gas-phase DEA reaction Ge2H6 + e⁻ → GeH2(GeH3) + H⁻ by CCSD(T)//ωB97X-D3(BJ) (remark: not checked against measurements) -> thermochemical threshold energy at 0 K 2.79 eV
planar-constrained hexagonal h-Al0.83Sc0.17N with 16.7% of the cations replaced by Gd, stress-free, one quasi-random Al32Sc8Gd8N48 cell by LDA (remark: not checked against measurements) -> lattice constant a 3.458 Å, lattice constant c 4.398 Å
reaction Ti(cyclo[CCHCHCHCH])(CH3)2(Cp)* → Ti(CH3)2(Cp)* + cyclo[CCHCHCHCH]* on Al-terminated Al3Ti(110) by optB88-vdW//rev-vdW-DF2 (remark: the same calculation in rev-vdW-DF2 missed its lab check; the barrier may be too low, as DFT didn't follow the whole path) -> activation barrier from the adsorbed reactant 0.95 eV
beta-trisilicon tetranitride, Zn_Si defect, net spin 1 μB at charge +1 and 2 μB at charge 0 by DD-r2SCAN + one-dimensional multiphonon theory with HSE06 coupling (remark: the spin is unsure; a lower electronic state was found; one vibration describes it poorly; from an extrapolated curve; such values missed their lab check badly, and real capture can be far faster) -> direct multiphonon capture cross-section at 300 K (hole capture at charge 0) 4.1e-21 cm²
bare NiSi(010), in the setting Pnma, whose b is the shortest axis, reaction BuSH → C4H9S* + H* (by C-H scission; BuSH = butanethiol), 1.13 nm² cell by optB88-vdW//r2SCAN+rVV10 (remark: r2SCAN+rVV10 missed its lab check on barriers; the slab has a lower form) -> activation barrier (from the adsorbed state) 1.19 eV, transition-state energy (relative to the separated reactants) -0.02 eV
molybdenum (Im-3m), platinum replacing molybdenum at the 71-degree mixed (1/2)⟨111⟩ dislocation, Burgers vector 1/2⟨111⟩, line along ⟨111⟩, glide plane (110), one defect per 8.1 Å of line by GGA-PBEsol -> distance from Pt to its nearest atom (in the bulk) 2.75 Å, Löwdin charge of Pt (in the bulk) 0.34 e
elementary step SiHN(C(CH3)(NCH3))(CH3)* → SiN(C(CH3)(NCH3))(CH3)* + H* on the (10-11) surface of ruthenium by RPBE//rev-vdW-DF2 (remark: no saddle, as the path falls straight to the products) -> energy of the proposed path's top above the adsorbed reactant 0.51 eV
amorphous indium gallium zinc oxide with an atomic ratio of In:Ga:Zn = 1:1:4, In atom (bonded to 5 O; 3.40 Å from the defect) at interstitial H (charge -1; as H on metal; nearest metals Ga at 1.6 Å, In at 2.2 Å, Zn at 2.5 Å, In at 3.4 Å and Ga at 3.5 Å) by r²SCAN (remark: not checked against measurements; a learned potential made the glass; usually not the lowest form at this charge; includes a lasting rearrangement of the glass; without the cell's charged background, about 0.2 eV higher per unit of positive charge; with the core hole its sign may differ) -> initial-state In 1s binding-energy shift (relative to its element's mean in the defect-free film) 0.15 eV, initial-state In 1s binding-energy shift (relative to the same atom without the defect) -0.15 eV
monoclinic hafnium dioxide (P2_1/c), N_O–C_O center, charge 0, spin 1/2, on the O site with 4 Hf at a mean 2.20 Å and the O site with 3 Hf at a mean 2.08 Å, about C1 symmetry, nucleus: O with 3 Hf at 2.02 to 2.14 Å, 3.1 Å from the atom with the most spin by r2SCAN on HSE06 geometries (remark: this charge is never the stable one) -> quadrupole coupling eQVzz/h of ¹⁷O -0.72 MHz, net spin on the atom (in its Voronoi cell) 0.017 electrons
germanium (Fd-3m), Co substituting for Ge at the 30° Shockley partial, Burgers vector 1/6⟨112⟩, line along ⟨110⟩, glide plane (111), core structure: glide set, with its core atoms paired along the line, one defect per 16.1 Å of line by HSE06 on r2SCAN geometries (remark: the same calculation in r2SCAN missed its lab check in Si; an electronic state is unsure) -> binding energy to the dislocation (positive if they attract, Fermi level 0.11 eV above the valence band) 0.81 eV, binding energy to the dislocation (positive if they attract, Fermi level 0.61 eV above the valence band) 0.45 eV
reaction Ti(cyclo[CCHCHCHCH])* → Ti* + cyclo[CCHCHCHCH]* on Al-terminated γ-TiAl(110) by r2SCAN+rVV10//rev-vdW-DF2 (remark: this method puts whole depositions too far uphill; the energy of spin polarization is rev-vdW-DF2's; the slab's lower magnetic state isn't used) -> reaction energy (each species adsorbed separately) 1.99 eV
bare Pt(111), reaction HfCpCl3 → HfCl3* + C5H5* (HfCpCl3 = trichloro(cyclopentadienyl)hafnium), 1.07 nm² cell, gas at 10 Pa by transition-state theory on r2SCAN+rVV10 (remark: this method missed its lab check on sticking probabilities; a lower path may exist; its electronic state is in doubt; the saddle covers only part of the step; with estimated vibrations) -> Arrhenius activation energy of the reaction from the adsorbed state (250 °C) 0.65 eV, log10 of the prefactor of the reaction from the adsorbed state in s⁻¹ (250 °C) 12.7, log10 of the rate constant of the reaction from the adsorbed state in s⁻¹ (250 °C) 6.4, log10 of the reverse rate constant in s⁻¹ (250 °C) -9.2, log10 of the reaction probability per collision (250 °C) 0.0
IrAl (Pm-3m), migration of the Cl interstitial, under 1 bar each of HCl and H2, as if the solution stayed dilute and no compound formed by r2SCAN + harmonic transition-state theory (remark: not checked against measurements; the real crystal is probably full of vacancies, unlike this ideal one; the small cell strains the interstitial, raising its energy; the small cell strains the saddle, raising its energy) -> log10 of the permeability in atoms/(m s) (100 °C) -119.9, log10 of the permeability in atoms/(m s) (400 °C) -58.8, log10 of the permeability in atoms/(m s) (800 °C) -30.4
(NH2 + H)/AlN(10-10) at full coverage (one NH2 atop each surface Al, one H atop each surface N), band of the Al-N stretch of NH2 bonded to Al and Hf (one mode per cell) at the reacting site after the step N-H* + Hf(NEtMe)4 → N-Hf(NEtMe)3* + HNEtMe, 0.9 nm² cell by rev-vdW-DF2 (remark: not checked against measurements; the product may have lower forms) -> infrared intensity (per cell, field normal to the surface) 18 km/mol
monoclinic zirconium oxide, H_i–V_O center, charge 0, at a 3-fold site of O, C1 symmetry by r²SCAN (remark: the H fills the vacancy) -> mean distance from H to 3 Zr neighbours (for the defect's H) 2.142 Å, net spin moment 1 μB
tetragonal barium titanium oxide (P4mm), W_Ba defect by r²SCAN (remark: the perfect host is probably unstable at 0 K) -> Bader charge of the W atom (defect charge +4) 3.06 e, Bader charge of the W atom (defect charge +3) 2.67 e, Bader charge of the W atom (defect charge +2) 2.32 e